Computed values

InMe3 adsorbed on Si0.5Ge0.5(100)-(2×1), with one Cl on each dimer atom, coverage 0.82 per nm², reacted: split into InCH3Cl (with Cl from the surface, on Si) and C2H6 (unbound), 2 In-C bonds opened and 1 C-C bond formed; HSE06-D3//r²SCAN+rVV10 (remark: not checked against measurements; one random arrangement of the alloy; other products may be lower); reactive adsorption energy from the gas (negative if exothermic): -1.91 eV
Cl-loss channel forming WCl₃(NH₂)⁻ in DEA to gaseous WCl₄(NH₂); ωB97M-V//ωB97X-D3(BJ) (remark: not checked against measurements); thermochemical threshold energy at 0 K: 1.24 eV
SiClI adsorbed on Si-terminated C49-TiSi2(021) (axes a < c < b); r²SCAN+rVV10//rev-vdW-DF2 (remark: the same calculation in rev-vdW-DF2 missed its lab check); formation energy (against HCl(g), SiH4(g), HI(g) and H2(g)): -2.48 eV
clean W(110) compared with amorphous SiO₂ with an OH density of 4.1 nm⁻², initial uptake of MoOCl4 after the inhibitor butanal (100 Pa; a full layer wherever it stays), precursor at 10 Pa; transition-state theory on r²SCAN+rVV10 (no better than guessing on published processes) (remark: this method missed its lab check on sticking probabilities; first steps on ideal surfaces, not a film's selectivity; one patch of a glass that a learned potential made; the slab has a lower form; this approach missed its lab check on selectivity; uptake on W(110) is rough); log10 of the uptake rate on W(110) over that on SiO2 (250 °C): 0.8
the gas-phase insertion MoO2Br2 + SiH2 → MoO2(SiH2Br)Br; transition-state theory with Eckart tunneling on ωB97M-V//ωB97X-D3(BJ) (remark: this method missed its lab check on rates; in ωB97M-V at 300 °C it's limited by collisions, so only an upper bound; overstated, as the saddle lies below the reactants; may be far slower at low pressure); log10 of the reaction probability per collision (100 °C, high-pressure limit): 0.0; log10 of the reaction probability per collision (200 °C, high-pressure limit): 0.0; log10 of the reaction probability per collision (300 °C, high-pressure limit): 0.0; log10 of the reaction probability per collision (400 °C, high-pressure limit): 0.0
cubic yttrium(III) oxide, Ti interstitial; G0W0@r²SCAN + r²SCAN relaxation energies (remark: a lower state may be missing; less sure for a partly filled d or f shell; an unsure finite-size correction; the host's gap may be too narrow; not converged with the cell's size; not checked against measurements); transition level above valence band (+4/+3): 2.75 eV
monoclinic Al1 Cu1 (C2/m, #12), Cu monovacancy, the 4i Cu site whose nearest neighbor is Al at 2.38 Å, cell with β = 125°; RPBE + dilute-defect thermodynamics (remark: not checked against measurements); effective formation energy at low temperature (stoichiometric crystal): 0.50 eV
β-silicon nitride, P–H complex (P_Si–Hᵢ), net spin 0 μB at charge 0 and 1 μB at charge -1; DD-r²SCAN (remark: it has rearranged away from the named sites; one charge is never the lowest (negative U)); mass-weighted displacement ΔQ between the charge states (0/-1): 3.14 amu^½ Å; largest displacement of an atom between the charge states (0/-1): 0.46 Å
F-loss channel forming ReO₂F₂⁻ in DEA to gaseous ReO₂F₃; PBE0-D3(BJ)//ωB97X-D3(BJ) (remark: not checked against measurements); thermochemical threshold energy at 0 K: 1.50 eV
cubic cobalt disilicide (Fm3̄m, #225), fluorite-type structure, in biaxial tension in (100), equal strains in the plane, free along its normal; GGA-PBEsol (remark: not checked against measurements; in r2SCAN an instability sets in before the peak); ideal biaxial strength (first peak of the true stress): 32.7 GPa; engineering biaxial strain at the peak stress: 24 %
reaction Mo(CH2CCH2)Cp(CO)2* → MoCp(CO)2* + CH2CCH2* on Mo(321); rev-vdW-DF2 (remark: this method missed its lab check; the barrier may be too low, as DFT didn't follow the whole path); activation barrier from the adsorbed reactant: 1.10 eV
the Al vacancy on fcc Al(110), in a larger cell of 160 sites, ideal cut; r2SCAN meta-GGA (remark: not checked against measurements; this ideal face wouldn't be stable in equilibrium); formation energy (against the bulk): 0.25 eV
reaction iPr-dad* → CH3CH(CH3)NCHCHNC(CH3)CH3* + H* on Al/Co-terminated CoAl(110), iPr-dad: 1,4-diisopropyl-1,4-diazabutadiene; RPBE//rev-vdW-DF2 (remark: not checked against measurements); reaction energy (each species adsorbed separately): 0.03 eV
gas-phase reaction YCp2(NH2) → YCp2 + NH2; r²SCAN-D4//PBE0-D3(BJ) (remark: not checked against measurements); bond dissociation enthalpy at 298 K: 404.8 kJ/mol
SrZrO₃ (perovskite), (111) film at +2% biaxial strain, space group P21/c; DFT-LDA (remark: not checked against measurements); strain energy relative to the stress-free cell: 42.3 meV per formula unit; mean in-plane stress (positive if tensile): 5.3 GPa
O_i defect in amorphous In-Ga-Zn oxide, cation ratio In:Ga:Zn = 1:3:6, at a site where it rests at charge 0 as a peroxide ion, with O bonded to Ga at 1.92 Å, Zn at 2.23 Å, and O bonded to Ga at 1.92 Å, Ga at 1.94 Å; HSE06 (relaxed in HSE06) (remark: a learned potential made the glass; not checked against measurements, and a related check on crystals missed; one site in one model; a lower form of another sort isn't counted); transition level below conduction band (0/-1): 0.72 eV; transition level below conduction band (-1/-2): 1.83 eV; transition level above valence band (0/-1): 2.05 eV; transition level above valence band (-1/-2): 0.94 eV
otherwise hydrogen-covered (0001̄) face of 4H-SiC with bilayer steps, reaction CH3Cl(g) → CH3* + Cl* (dissociative adsorption; CH3 goes to the C atom and Cl to the Si atom) at an atom of a step's edge and a top atom bonded to it (bare Si and bare C), 2.62 nm² cell; r²SCAN+rVV10; zero-point correction to the activation barrier (from the adsorbed state): -0.11 eV; zero-point correction to the transition-state energy (relative to the separated reactants): -0.07 eV; zero-point correction to the adsorption energy before reaction: 0.04 eV; zero-point correction to the reaction energy (from the separated reactants to the product): 0.08 eV
amorphous HfO2 with 6.7 OH per nm², O atom (bonded to O and 2 Hf of the surface) of adsorbed atomic O, coverage 0.84 per nm²; r²SCAN+rVV10 (remark: one small patch, and a learned potential made the glass; a bond of the surface opens); bond length O-O (to the surface): 1.47 Å; shortest bond length O-Hf (to the surface): 2.15 Å; longest bond length O-Hf (to the surface): 2.18 Å; height above the adsorbate-free surface's top heavy atom: -2.2 Å
diamond cubic silicon, Sn–N complex (Sn_Si–Nᵢ), charge 0, spin 1/2, about Cs symmetry, nucleus: Si with 1 N at 1.76 Å, 3 Si at 2.32 to 2.65 Å and 1 Sn at 2.63 Å, 2.65 Å from the atom with the most spin; HSE06 hybrid DFT (remark: sensitive to the k-mesh); net spin on the atom (in its Voronoi cell): 0.040 electrons; net s spin on the atom (in its PAW sphere): 0.004 electrons; net p spin on the atom (in its PAW sphere): 0.006 electrons; net d spin on the atom (in its PAW sphere): 0.005 electrons
a-InGaZnO₄, O atom (neighbours Ga at 1.90 Å (which has 4 O), In at 2.18 Å (5 O), In at 2.23 Å (6 O), In at 2.56 Å (6 O)), defect-free, quenched sample 5, 1 eV broadening, energy scale calibrated to ZnO's measured peak; r²SCAN with a full core hole (remark: such values missed their lab check; a learned potential made the glass); onset of the O K-edge absorption (where the cross-section reaches 0.25 Mb): 532.01 eV; centroid of the O K-edge absorption (over 528 to 548 eV): 538.19 eV; peak energy of the O K-edge absorption (1st of 2 peaks): 533.3 eV; peak energy of the O K-edge absorption (2nd of 2 peaks): 538.7 eV
R-stacked bilayer WS₂ sliding from the AbA BcB to the AbA CaC configuration, at +4% biaxial strain, sites lettered from the bottom, anions in capitals; DFT-LDA (remark: not checked against measurements); lattice constant (fixed at the lone layer's with this strain): 3.256 Å; change in the electrostatic potential step (vacuum above minus below): 196.5 mV; switchable 2D polarization (half the magnitude of the change in the vertical dipole per area): 0.870 pC/m; sliding barrier: 20.41 meV per unit cell; sliding barrier per area: 2.223 meV/Å²; peak interlayer shear stress: 606 MPa
NH₃/Pd(111), clean surface, coverage 0.95 per nm², intact; r²SCAN+rVV10 (remark: this method missed its lab check); adsorption energy (negative if bound): -1.10 eV
polar Pca2₁ phase of HfO₂ with 6.25 cat.% Si, clamped to the polar phase's (111) plane at -2% biaxial strain, in its own lowest orientation, one quasi-random Hf30Si2O64 cell; DFT-LDA (remark: not checked against measurements); computed band gap (counting any defect levels): 4.33 eV
Ca-Zr co-doped wurtzite AlN with 25% Ca and 25% Zr on the cation sites, stress-free, one quasi-random Al24Ca12Zr12N48 cell, single domain; DFT-LDA (remark: the same calculation in r2SCAN+rVV10 missed its lab check); piezoelectric constant d33: 59.4 pm/V; piezoelectric constant d31: -19.7 pm/V; piezoelectric constant d15: -4.0 pm/V; piezoelectric constant d33,f of a clamped film (along c): 25.89 pm/V